Computed values

DFT (r2SCAN) run on Ba₂MgZn₃Si₄ in P4̄m2, La substituting for Ba, 1 in 8 finished: lattice constant a = 4.444 Å, lattice constant c = 10.71 Å, mean distance from the doped site to its 16 nearest neighbours = 3.365 Å, change in volume per atom = -1.008 %
r²SCAN+D3(BJ)-ATM run on (112̄0) YZnAsO surface in R3̄m, 5.9 Å film finished: surface energy = 1.1 J/m²
hybrid DFT (HSE06) run on YPt₂Ge₂ in P4/nmm (remark: doubtful: it includes the strain energy of another functional's geometry) finished: formation energy = -1.0 eV per atom
DFT-PBEsol run on V₇Co in I4/mmm (remark: without LO-TO splitting) finished: highest zone-center phonon frequency = 314 cm⁻¹